Calculated properties

compound  symmetry  system  method  electron work function [eV]
Zr2IrPtSi2  Pmn21  (100) surface, 5.8 Å film  r2SCAN+rVV10+SOC  4.46
orthorhombic Zr$_5$FePt$_2$ (100)  Pbam, No. 55  10.7 Å thin film  r²SCAN  3.07
SrAgO2  C2/m  (110) surface, 20.0 Å film  r2SCAN+rVV10  5.41
orthorhombic WRhPt (010)  Imm2, No. 44  9.7 Å thin film  HSE  4.82